Calculated properties

With DFT (r2SCAN), we obtain for the (100) surface of Ti2TaNbN4 (space group I4/mmm) (6.5 Å film) a work function of 2.69 eV. With DFT (PBEsol), we obtain for AlFeMn (100) (space group P4/nmm, #129) (4.2 Å film) a work function of 3.92 eV. With DFT (PBEsol), we obtain for a (110) thin film of Pd2RuHf3 (about 9 Å thick, with Rh for the outermost Pd) a work function of 4.14 eV. Calculations on the (100) surface of CuZn2Al (space group Pmmn) (8.6 Å film) with DFT (PBEsol) yield a work function of 4.51 eV.